gas-phase reaction MoEtCl5 → MoCl5 + Et; a collision-limit estimate on r²SCAN-D4//PBE0-D3(BJ) (remark: not checked against measurements; at the collision or kT/h limit); log10 of an upper bound on the high-pressure rate constant in s⁻¹ (200 °C): 13.0
gas-phase reaction Si(NHEt)(OMe)3 → Si(OMe)3 + NHEt; a collision-limit estimate on ωB97M-V//PBE0-D3(BJ) (remark: not checked against measurements); log10 of an upper bound on the high-pressure rate constant in s⁻¹ (200 °C): -31.1; log10 of an upper bound on the high-pressure rate constant in s⁻¹ (300 °C): -22.2; log10 of an upper bound on the high-pressure rate constant in s⁻¹ (400 °C): -15.9
gas-phase reaction TaCl4(OiPr) → TaCl4 + OiPr; a collision-limit estimate on ωB97M(2)//PBE0-D3(BJ) (remark: not checked against measurements); log10 of an upper bound on the high-pressure rate constant in s⁻¹ (200 °C): -25.9; log10 of an upper bound on the high-pressure rate constant in s⁻¹ (300 °C): -18.0; log10 of an upper bound on the high-pressure rate constant in s⁻¹ (400 °C): -12.4
gas-phase reaction Ba(OEt)2 → Ba(OEt) + OEt; a collision-limit estimate on CCSD(T)//PBE0-D3(BJ) (remark: not checked against measurements); log10 of an upper bound on the high-pressure rate constant in s⁻¹ (200 °C): -24.0; log10 of an upper bound on the high-pressure rate constant in s⁻¹ (300 °C): -16.5; log10 of an upper bound on the high-pressure rate constant in s⁻¹ (400 °C): -11.2
gas-phase reaction PMe2(SiMe3) → PMe2 + SiMe3; a collision-limit estimate on r²SCAN-D4//PBE0-D3(BJ) (remark: not checked against measurements); log10 of an upper bound on the high-pressure rate constant in s⁻¹ (200 °C): -11.2; log10 of an upper bound on the high-pressure rate constant in s⁻¹ (300 °C): -6.0; log10 of an upper bound on the high-pressure rate constant in s⁻¹ (400 °C): -2.3
gas-phase reaction ZnCl(O2CH) → ZnCl + O2CH; a collision-limit estimate on ωB97M-V//PBE0-D3(BJ) (remark: not checked against measurements); log10 of an upper bound on the high-pressure rate constant in s⁻¹ (200 °C): -29.1; log10 of an upper bound on the high-pressure rate constant in s⁻¹ (300 °C): -20.8; log10 of an upper bound on the high-pressure rate constant in s⁻¹ (400 °C): -14.9
gas-phase reaction Rh(hfac)(cod) → Rh(hfac) + cod, cod: 1,5-cyclooctadiene, hfac: hexafluoroacetylacetonato; a collision-limit estimate on r²SCAN-D4//PBE0-D3(BJ) (remark: not checked against measurements; the functionals disagree widely; a ground state's spin is unsure); log10 of an upper bound on the high-pressure rate constant in s⁻¹ (200 °C): -23.3; log10 of an upper bound on the high-pressure rate constant in s⁻¹ (300 °C): -15.4; log10 of an upper bound on the high-pressure rate constant in s⁻¹ (400 °C): -9.9
gas-phase reaction Si(NHMe)4 → Si(NHMe)3 + NHMe; a collision-limit estimate on ωB97M-V//PBE0-D3(BJ) (remark: not checked against measurements); log10 of an upper bound on the high-pressure rate constant in s⁻¹ (200 °C): -29.0; log10 of an upper bound on the high-pressure rate constant in s⁻¹ (300 °C): -20.3; log10 of an upper bound on the high-pressure rate constant in s⁻¹ (400 °C): -14.3
the gas-phase reaction SnH2(thf) → SnH2 + THF, thf: tetrahydrofuran; a collision-limit estimate on ωB97M(2)//PBE0-D3(BJ) (remark: not checked against measurements); log10 of an upper bound on the high-pressure rate constant in s⁻¹ (200 °C): 8.7; log10 of an upper bound on the high-pressure rate constant in s⁻¹ (300 °C): 10.0; log10 of an upper bound on the high-pressure rate constant in s⁻¹ (400 °C): 11.0
gas-phase reaction TiCl3(hfac) → TiCl3 + hfac, hfac: hexafluoroacetylacetonato; a collision-limit estimate on ωB97M-V//PBE0-D3(BJ) (remark: not checked against measurements; unsure, as CCSD(T) disagrees); log10 of an upper bound on the high-pressure rate constant in s⁻¹ (200 °C): -16.5; log10 of an upper bound on the high-pressure rate constant in s⁻¹ (300 °C): -9.9; log10 of an upper bound on the high-pressure rate constant in s⁻¹ (400 °C): -5.4
gas-phase reaction Sb(tBu)Cl2 → SbCl2 + tBu; a collision-limit estimate on PBE0-D3(BJ) (remark: not checked against measurements); log10 of an upper bound on the high-pressure rate constant in s⁻¹ (200 °C): -2.8; log10 of an upper bound on the high-pressure rate constant in s⁻¹ (300 °C): 1.2; log10 of an upper bound on the high-pressure rate constant in s⁻¹ (400 °C): 3.9
the gas-phase reaction MgF → Mg + F; a collision-limit estimate on ωB97M(2)//PBE0-D3(BJ) (remark: not checked against measurements); log10 of an upper bound on the high-pressure rate constant in s⁻¹ (200 °C): -32.7; log10 of an upper bound on the high-pressure rate constant in s⁻¹ (300 °C): -24.5; log10 of an upper bound on the high-pressure rate constant in s⁻¹ (400 °C): -18.7
gas-phase reaction VCl3(NH2) → VCl3 + NH2; a collision-limit estimate on CCSD(T)//PBE0-D3(BJ) (remark: not checked against measurements; the program warned about an electronic state); log10 of an upper bound on the high-pressure rate constant in s⁻¹ (200 °C): -16.4; log10 of an upper bound on the high-pressure rate constant in s⁻¹ (300 °C): -10.5; log10 of an upper bound on the high-pressure rate constant in s⁻¹ (400 °C): -6.3
gas-phase reaction Co(SiH3)(CO)4 → Co(SiH3)(CO)3 + CO; a collision-limit estimate on r²SCAN-D4//PBE0-D3(BJ) (remark: not checked against measurements); log10 of an upper bound on the high-pressure rate constant in s⁻¹ (200 °C): -0.4; log10 of an upper bound on the high-pressure rate constant in s⁻¹ (300 °C): 2.9; log10 of an upper bound on the high-pressure rate constant in s⁻¹ (400 °C): 5.1
gas-phase reaction MgCp2(NH3) → MgCp2 + NH3; a collision-limit estimate on r²SCAN-D4//PBE0-D3(BJ) (remark: not checked against measurements); log10 of an upper bound on the high-pressure rate constant in s⁻¹ (200 °C): 12.0; log10 of an upper bound on the high-pressure rate constant in s⁻¹ (300 °C): 12.6; log10 of an upper bound on the high-pressure rate constant in s⁻¹ (400 °C): 13.1
the gas-phase reaction [Be(OMe)2]2 → 2 Be(OMe)2; a collision-limit estimate on CCSD(T)//PBE0-D3(BJ) (remark: not checked against measurements); log10 of an upper bound on the high-pressure rate constant in s⁻¹ (200 °C): -4.5; log10 of an upper bound on the high-pressure rate constant in s⁻¹ (300 °C): 0.1; log10 of an upper bound on the high-pressure rate constant in s⁻¹ (400 °C): 3.2
gas-phase reaction MoO(NH2)4 → MoO(NH2)3 + NH2; a collision-limit estimate on ωB97M-V//PBE0-D3(BJ) (remark: not checked against measurements); log10 of an upper bound on the high-pressure rate constant in s⁻¹ (200 °C): -2.1; log10 of an upper bound on the high-pressure rate constant in s⁻¹ (300 °C): 1.7; log10 of an upper bound on the high-pressure rate constant in s⁻¹ (400 °C): 4.3
gas-phase reaction GeMe3Et → GeMe2Et + Me; a collision-limit estimate on r²SCAN-D4//PBE0-D3(BJ) (remark: not checked against measurements); log10 of an upper bound on the high-pressure rate constant in s⁻¹ (200 °C): -15.5; log10 of an upper bound on the high-pressure rate constant in s⁻¹ (300 °C): -9.5; log10 of an upper bound on the high-pressure rate constant in s⁻¹ (400 °C): -5.4
gas-phase reaction Cr(PF3)3 → Cr(PF3)2 + PF3; a collision-limit estimate on PBE0-D3(BJ) (remark: not checked against measurements; a ground state's spin is unsure); log10 of an upper bound on the high-pressure rate constant in s⁻¹ (200 °C): 5.9; log10 of an upper bound on the high-pressure rate constant in s⁻¹ (300 °C): 8.1; log10 of an upper bound on the high-pressure rate constant in s⁻¹ (400 °C): 9.6
gas-phase reaction Ni(guan)2 → Ni(guan) + guan, guan: N,N'-diisopropyl-2-dimethylamidoguanidinato; a collision-limit estimate on ωB97M-V//PBE0-D3(BJ) (remark: not checked against measurements; a ground state's spin is unsure); log10 of an upper bound on the high-pressure rate constant in s⁻¹ (200 °C): -16.9; log10 of an upper bound on the high-pressure rate constant in s⁻¹ (300 °C): -10.0; log10 of an upper bound on the high-pressure rate constant in s⁻¹ (400 °C): -5.2
gas-phase reaction [BH2F]2 → 2 BH2F; a collision-limit estimate on ωB97M-V//PBE0-D3(BJ) (remark: not checked against measurements; at the collision or kT/h limit); log10 of an upper bound on the high-pressure rate constant in s⁻¹ (400 °C): 13.1
gas-phase reaction BMe2(dmp) → BMe2 + dmp, dmp: 3-dimethylaminopropyl; a collision-limit estimate on r²SCAN-D4//PBE0-D3(BJ) (remark: not checked against measurements); log10 of an upper bound on the high-pressure rate constant in s⁻¹ (200 °C): -26.0; log10 of an upper bound on the high-pressure rate constant in s⁻¹ (300 °C): -17.5; log10 of an upper bound on the high-pressure rate constant in s⁻¹ (400 °C): -11.5
the gas-phase reaction ReO3Me → ReO3 + Me; a collision-limit estimate on r²SCAN-D4//PBE0-D3(BJ) (remark: not checked against measurements); log10 of an upper bound on the high-pressure rate constant in s⁻¹ (200 °C): -17.5; log10 of an upper bound on the high-pressure rate constant in s⁻¹ (300 °C): -11.2; log10 of an upper bound on the high-pressure rate constant in s⁻¹ (400 °C): -6.8
gas-phase reaction PF5 → PF4 + F; a collision-limit estimate on r²SCAN-D4//PBE0-D3(BJ) (remark: not checked against measurements); log10 of an upper bound on the high-pressure rate constant in s⁻¹ (200 °C): -39.8; log10 of an upper bound on the high-pressure rate constant in s⁻¹ (300 °C): -29.7; log10 of an upper bound on the high-pressure rate constant in s⁻¹ (400 °C): -22.5
gas-phase reaction Mo(CO)6 → Mo(CO)5 + CO; a collision-limit estimate on r²SCAN-D4//PBE0-D3(BJ) (remark: not checked against measurements); log10 of an upper bound on the high-pressure rate constant in s⁻¹ (200 °C): 0.0; log10 of an upper bound on the high-pressure rate constant in s⁻¹ (300 °C): 3.2; log10 of an upper bound on the high-pressure rate constant in s⁻¹ (400 °C): 5.5
the gas-phase reaction Se(NH2)2 → Se(NH2) + NH2; a collision-limit estimate on r²SCAN-D4//PBE0-D3(BJ) (remark: not checked against measurements); log10 of an upper bound on the high-pressure rate constant in s⁻¹ (200 °C): -5.1; log10 of an upper bound on the high-pressure rate constant in s⁻¹ (300 °C): -1.0; log10 of an upper bound on the high-pressure rate constant in s⁻¹ (400 °C): 1.9
the gas-phase reaction Ga(EtCp) → Ga + EtCp; a collision-limit estimate on PBE0-D3(BJ) (remark: not checked against measurements); log10 of an upper bound on the high-pressure rate constant in s⁻¹ (200 °C): -20.1; log10 of an upper bound on the high-pressure rate constant in s⁻¹ (300 °C): -13.6; log10 of an upper bound on the high-pressure rate constant in s⁻¹ (400 °C): -9.0
gas-phase reaction PF3 → PF2 + F; a collision-limit estimate on CCSD(T)//PBE0-D3(BJ) (remark: not checked against measurements); log10 of an upper bound on the high-pressure rate constant in s⁻¹ (200 °C): -42.6; log10 of an upper bound on the high-pressure rate constant in s⁻¹ (300 °C): -32.0; log10 of an upper bound on the high-pressure rate constant in s⁻¹ (400 °C): -24.7
gas-phase reaction HfBr2 → HfBr + Br; a collision-limit estimate on ωB97M-V//PBE0-D3(BJ) (remark: not checked against measurements; spin-contaminated; spin-orbit coupling is treated only roughly); log10 of an upper bound on the high-pressure rate constant in s⁻¹ (200 °C): -32.8; log10 of an upper bound on the high-pressure rate constant in s⁻¹ (300 °C): -24.2; log10 of an upper bound on the high-pressure rate constant in s⁻¹ (400 °C): -18.2
gas-phase reaction Mo(CO)5 → Mo(CO)4 + CO; a collision-limit estimate on PBE0-D3(BJ) (remark: not checked against measurements); log10 of an upper bound on the high-pressure rate constant in s⁻¹ (200 °C): 0.0; log10 of an upper bound on the high-pressure rate constant in s⁻¹ (300 °C): 3.2; log10 of an upper bound on the high-pressure rate constant in s⁻¹ (400 °C): 5.4
gas-phase reaction AsH2(NEtMe) → AsH2 + NEtMe; a collision-limit estimate on r²SCAN-D4//PBE0-D3(BJ) (remark: not checked against measurements); log10 of an upper bound on the high-pressure rate constant in s⁻¹ (200 °C): -2.6; log10 of an upper bound on the high-pressure rate constant in s⁻¹ (300 °C): 1.1; log10 of an upper bound on the high-pressure rate constant in s⁻¹ (400 °C): 3.7
gas-phase reaction SnF4(NHMe2) → SnF4 + HNMe2; a collision-limit estimate on PBE0-D3(BJ) (remark: not checked against measurements); log10 of an upper bound on the high-pressure rate constant in s⁻¹ (200 °C): 3.5; log10 of an upper bound on the high-pressure rate constant in s⁻¹ (300 °C): 6.1; log10 of an upper bound on the high-pressure rate constant in s⁻¹ (400 °C): 7.8